Simulation summary

[HSE06 on r²SCAN geometries] amorphous InGaZnO4 generated with a cooling rate of 270 K/ps, O atom (of a hydroxyl; neighbours Zn at 2.09 Å (which has 4 O), In at 2.18 Å (5 O), In at 2.23 Å (5 O); H at 1.027 Å; 1.03 Å from the defect) at interstitial H (charge +1; as a hydroxyl; nearest metals In at 2.4 Å, In at 2.6 Å, Zn at 2.8 Å, Zn at 2.8 Å and Ga at 2.8 Å) (remark: such values missed their lab check; a learned potential made the glass; the sign means little, as η is near 1): ¹⁷O quadrupole coupling constant (C_Q) = 3.42 MHz, quadrupolar asymmetry parameter η_Q = 0.79